Simulation summary

1. α-cristobalite SiO$_{2}$(101) surface with 4.9 single silanol groups per nm², band of the Mo-O stretch of O bonded to Mo (one mode per cell) at the reacting site after the step O-MoOCl3* + H2O → O-MoOCl2(OH)* + HCl (earlier: MoOCl4 binds at O-H and loses Cl as HCl), cell area 1.6 nm²: rev-vdW-DF2 (remark: not checked against measurements; the product may have lower forms) absolute IR intensity A per cell (E-field perpendicular to the surface) 66 km/mol
2. Si(100)-(2×1), with one H on each dimer atom, band of the rock of CH3 bonded to C (mixed with the rock of CH2 bonded to two C; rock of CH2 bonded to C and Si; one mode per cell) at the reacting site after the step Si-H* + Si(nPr)Cl3 → Si-Si(nPr)Cl2* + HCl, 1.2 nm² cell: r2SCAN+rVV10 (remark: not checked against measurements; the product may have lower forms) absolute IR intensity A per cell (E-field perpendicular to the surface) 0.6 km/mol
3. amorphous Si$_{3}$N$_{4}$ with surface NH$_{2}$ (4.3 nm⁻²) and NH (4.3 nm⁻²), band of the antisymmetric Si-N stretch of N bonded to three Si (mixed with the skeletal bend at Si bonded to four N and Si; one mode per cell) at the reacting site after the step N-H* + SiMe3(NMe2) → N-SiMe3* + HNMe2, cell area 1.2 nm²: r2SCAN+rVV10 (remark: not checked against measurements; one small patch, and a learned potential made the glass; the product may have lower forms) absolute IR intensity A per cell (E-field perpendicular to the surface) 220 km/mol